With r2SCAN, we obtain for a Ga atom (with a share of the trapped electrons; neighbours O at 1.90, 1.96 and 1.99 Å; nearest metal Zn at 2.60 Å; 1.54 Å from the defect) at an O vacancy (charge 0; the missing O was bonded to 1 Ga and 2 Zn; nearest metals Ga at 1.5 Å, Zn at 1.6 Å, Zn at 2.5 Å, Ga at 3.2 Å and Ga at 3.5 Å) in amorphous GaZnO_x (Ga/Zn = 5/1) (remark: such values missed their lab check; a learned potential made the glass) a ⁷¹Ga NMR quadrupolar coupling parameter C_Q of -26.5 MHz and an asymmetry parameter η of the electric field gradient tensor of 0.06.

Calculations on a Ga atom (bonded to 5 O at 1.89 to 2.07 Å) in amorphous GaZnO_x (Ga/Zn = 1/1) (defect-free, melt-quenched sample 8) with HSE06 on r2SCAN geometries (remark: such values missed their lab check; a learned potential made the glass) yield a ⁷¹Ga NMR quadrupolar coupling parameter C_Q of 7.6 MHz.

Calculations on a Ga atom (bonded to 5 O; 2.47 Å from the defect) at interstitial H (charge +1; as a hydroxyl; nearest metals Ga at 2.5 Å, Zn at 2.6 Å, Zn at 2.7 Å, Ga at 2.8 Å and Zn at 3.0 Å) in amorphous Ga-Zn oxide (Ga:Zn = 1:2) with r2SCAN (remark: such values missed their lab check; a learned potential made the glass; includes a lasting rearrangement of the glass; the sign means little, as η is near 1) yield a ⁷¹Ga NMR quadrupolar coupling parameter C_Q of 10.7 MHz and an asymmetry parameter η of the electric field gradient tensor of 0.98.

With HSE06 on r2SCAN geometries, we obtain for a Ga atom (bonded to 4 O at 1.82 to 2.00 Å) in amorphous phase of In-Ga-Zn-O with 1:3:2 cation stoichiometry (defect-free, melt-quenched sample 6) (remark: such values missed their lab check; a learned potential made the glass) a ⁷¹Ga NMR quadrupolar coupling parameter C_Q of 27.2 MHz.

With HSE06 on r2SCAN geometries, we obtain for a Ga atom (bonded to 4 O; 3.08 Å from the defect) at an O vacancy holding one H (charge -1; as H on metal; the missing O was bonded to 1 In, 1 Ga and 1 Zn; nearest metals In at 1.8 Å, Zn at 2.1 Å, Ga at 2.3 Å, In at 3.2 Å and In at 3.3 Å) in amorphous In-Ga-Zn oxide (In:Ga:Zn = 2:3:1) (remark: such values missed their lab check; a learned potential made the glass; it may ionize in a larger cell; metals trap two of the electrons, and in HSE06 such forms are almost never as stable as charge +1; includes a lasting rearrangement of the glass) a ⁷¹Ga NMR quadrupolar coupling parameter C_Q of -16.8 MHz.

With LAK on r2SCAN geometries, we obtain for a Ga atom (bonded to 5 O; 3.62 Å from the defect) at an O vacancy (charge 0; the missing O was bonded to 1 In and 2 Zn; nearest metals Zn at 1.2 Å, In at 1.8 Å, Zn at 2.5 Å, Zn at 3.3 Å and Zn at 3.3 Å) in amorphous In-Ga-Zn oxide (In:Ga:Zn = 2:1:3) (remark: such values missed their lab check; a learned potential made the glass) a ⁷¹Ga NMR quadrupolar coupling parameter C_Q of 13.2 MHz.

Calculations on a Ga atom (bonded to 4 O; 2.67 Å from the defect) at interstitial H (charge -1; as a hydroxyl; nearest metals Zn at 2.6 Å, Zn at 2.6 Å, Zn at 2.6 Å, Ga at 2.7 Å and Zn at 2.7 Å) in amorphous phase of In-Ga-Zn-O with 1:3:6 cation stoichiometry with r2SCAN (remark: such values missed their lab check; a learned potential made the glass; metals trap two of the electrons, and in HSE06 such forms are almost never as stable as charge +1; includes a lasting rearrangement of the glass) yield a ⁷¹Ga NMR quadrupolar coupling parameter C_Q of -17.2 MHz and an asymmetry parameter η of the electric field gradient tensor of 0.56.

Calculations on a Ga atom (bonded to 4 O; to 5 O without the defect; 3.29 Å from the defect) at an O vacancy holding one H (charge -1; as H on metal; the missing O was bonded to 2 In and 1 Ga; nearest metals Ga at 1.5 Å, In at 1.8 Å, In at 2.3 Å, Ga at 3.0 Å and Ga at 3.3 Å) in amorphous InGaO_x (In/Ga = 1/1) with HSE06 on r2SCAN geometries (remark: such values missed their lab check; a learned potential made the glass; it may ionize in a larger cell; metals trap two of the electrons, and in HSE06 such forms are almost never as stable as charge +1; the sign means little, as η is near 1) yield a ⁷¹Ga NMR quadrupolar coupling parameter C_Q of -18.7 MHz.

With HSE06 on r2SCAN geometries, we obtain for a Ga atom (bonded to 4 O at 1.80 to 1.88 Å) (the lower in coupling of 2 such) in amorphous InGaO_x (In/Ga = 1/5) (defect-free, melt-quenched sample 7) (remark: such values missed their lab check; a learned potential made the glass) a ⁷¹Ga NMR quadrupolar coupling parameter C_Q of -21.0 MHz.

Calculations on a Ga atom (bonded to 4 O at 1.79 to 1.89 Å) in amorphous phase of In-Ga-Zn-O with 1:4:1 cation stoichiometry (defect-free, melt-quenched sample 5) with HSE06 on r2SCAN geometries (remark: such values missed their lab check; a learned potential made the glass) yield a ⁷¹Ga NMR quadrupolar coupling parameter C_Q of 16.4 MHz.

With HSE06 on r2SCAN geometries, we obtain for a Ga atom (bonded to 4 O; 3.57 Å from the defect) at an O vacancy holding one H (charge -1; as H on metal; the missing O was bonded to 3 In; nearest metals In at 1.7 Å, In at 1.8 Å, In at 2.2 Å, Zn at 3.1 Å and In at 3.2 Å) in InGaZnO4 in the amorphous phase (remark: such values missed their lab check; a learned potential made the glass; it may ionize in a larger cell; metals trap two of the electrons, and in HSE06 such forms are almost never as stable as charge +1) a ⁷¹Ga NMR quadrupolar coupling parameter C_Q of -16.8 MHz.

Calculations on a Ga atom (bonded to 5 O at 1.83 to 2.25 Å) in amorphous Ga2O3 (defect-free, quenched sample 5) with HSE06 on r2SCAN geometries (remark: such values missed their lab check; a learned potential made the glass) yield a ⁷¹Ga NMR quadrupolar coupling parameter C_Q of -20.4 MHz.

With r2SCAN, we obtain for a Ga atom (bonded to 4 O; 3.41 Å from the defect) at an O vacancy (charge +2; the missing O was bonded to 2 Ga and 1 Zn; nearest metals Ga at 1.8 Å, Zn at 2.3 Å, Ga at 2.4 Å, Ga at 3.1 Å and Ga at 3.1 Å) in amorphous GaZnO_x (Ga/Zn = 2/1) (remark: such values missed their lab check; a learned potential made the glass) a ⁷¹Ga NMR quadrupolar coupling parameter C_Q of -21.0 MHz and an asymmetry parameter η of the electric field gradient tensor of 0.89.

With HSE06 on r2SCAN geometries, we obtain for a Ga atom (bonded to 5 O; to 4 O without the defect; 2.40 Å from the defect) at interstitial H (charge -1; as a hydroxyl; nearest metals Ga at 2.4 Å, Ga at 2.4 Å, Ga at 2.5 Å, In at 2.6 Å and Ga at 3.1 Å) in amorphous In-Ga oxide (In:Ga = 1:2) (remark: such values missed their lab check; a learned potential made the glass; metals trap two of the electrons, and in HSE06 such forms are almost never as stable as charge +1; includes a lasting rearrangement of the glass) a ⁷¹Ga NMR quadrupolar coupling parameter C_Q of -23.7 MHz.

With LAK on r2SCAN geometries, we obtain for a Ga atom (bonded to 4 O; 3.23 Å from the defect) at an O vacancy (charge +2; the missing O was bonded to 1 In and 2 Ga; nearest metals Ga at 2.1 Å, Ga at 2.2 Å, In at 2.3 Å, Ga at 3.2 Å and In at 3.5 Å) in amorphous InGaO_x (In/Ga = 2/1) (remark: such values missed their lab check; a learned potential made the glass) a ⁷¹Ga NMR quadrupolar coupling parameter C_Q of 18.3 MHz.

With LAK on r2SCAN geometries, we obtain for a Ga atom (bonded to 5 O; 3.92 Å from the defect) at interstitial H (charge -1; as H on metal; nearest metals In at 1.8 Å, In at 2.0 Å, Ga at 3.2 Å, Zn at 3.3 Å and Ga at 3.5 Å) in amorphous phase of In-Ga-Zn-O with 3:1:1 cation stoichiometry (remark: such values missed their lab check; a learned potential made the glass; usually not the lowest form at this charge) a ⁷¹Ga NMR quadrupolar coupling parameter C_Q of -21.0 MHz.

Calculations on a Ga atom (with a share of the trapped electrons; neighbours O at 1.89, 1.92 and 2.00 Å; nearest metal In at 2.75 Å; 1.61 Å from the defect) at an O vacancy with one H 2.3 Å away (charge -1; as H on metal; the missing O was bonded to 1 In, 2 Ga and 1 Zn; the metals nearest to the vacant site are Ga at 1.6 Å, In at 1.7 Å, Ga at 2.5 Å, Zn at 2.6 Å and In at 3.7 Å) in amorphous phase of In-Ga-Zn-O with 1:2:1 cation stoichiometry with LAK on r2SCAN geometries (remark: such values missed their lab check; a learned potential made the glass; metals trap two of the electrons, and in HSE06 such forms are almost never as stable as charge +1) yield a ⁷¹Ga NMR quadrupolar coupling parameter C_Q of -24.6 MHz and an asymmetry parameter η of the electric field gradient tensor of 0.80.

Calculations on a Ga atom (bonded to 4 O; 3.90 Å from the defect) at interstitial H (charge -1; as a hydroxyl; nearest metals Zn at 2.4 Å, Zn at 2.6 Å, Zn at 2.7 Å, Zn at 2.7 Å and Zn at 2.7 Å) in amorphous GaZnO_x (Ga/Zn = 1/5) with r2SCAN (remark: such values missed their lab check; a learned potential made the glass; metals trap two of the electrons, and in HSE06 such forms are almost never as stable as charge +1; includes a lasting rearrangement of the glass) yield a ⁷¹Ga NMR quadrupolar coupling parameter C_Q of -11.4 MHz and an asymmetry parameter η of the electric field gradient tensor of 0.52.

With LAK on r2SCAN geometries, we obtain for a Ga atom (with a share of the trapped electrons; neighbours O at 1.84, 1.90 and 1.99 Å; nearest metal In at 2.82 Å; 1.6 Å from the defect) at an O vacancy with one H 2.3 Å away (charge -1; as H on metal; the missing O was bonded to 4 In; the metals nearest to the vacant site are Ga at 1.6 Å, In at 2.2 Å, In at 2.3 Å, In at 2.6 Å and In at 3.7 Å) in amorphous InGaO_x (In/Ga = 3/1) (remark: such values missed their lab check; a learned potential made the glass; it may ionize in a larger cell; metals trap two of the electrons, and in HSE06 such forms are almost never as stable as charge +1; the sign means little, as η is near 1) a ⁷¹Ga NMR quadrupolar coupling parameter C_Q of 26.0 MHz and an asymmetry parameter η of the electric field gradient tensor of 0.92.